Crystal	Symmetry	System	Method	Remark	Result
Cd2HgS3	I-4m2	+2% biaxial strain in the (001) plane, other dimensions held	r2SCAN	-	calculated energy band gap 0.78 eV
ScB3N4	Imm2	at 3 GPa	GFN1-xTB (tight binding)	-	calculated direct gap E_g,dir 0.817 eV
TiNbVN3	P3m1	+0.8% biaxial strain in the (11-20) plane	PBE	-	volume 9.9 Å3/atom
ordered Ti0.25Zr0.75O2	No. 10	-	PBEsol	-	calculated energy band gap 2.37 eV
TiBr3	-	sheet, on the lattice of TiCl3	HSE06	doubtful: this k-mesh is coarse for a metal	electron affinity (EA) 4.42 eV
HfReS2Se2	-	two-dimensional crystal	LDA	-	calculated energy band gap 0.00 eV
Si5GeSb8	Pm	+2% uniaxial strain along [100]	MACE-MPA-0 (machine-learned potential)	-	strain-induced change in total energy 0.733 meV/atom; applied uniaxial stress (σ > 0 for tension) 0.361 GPa
BaPt3O6	Cmmm	-	vdW-DF	-	E_form -1.10 eV/atom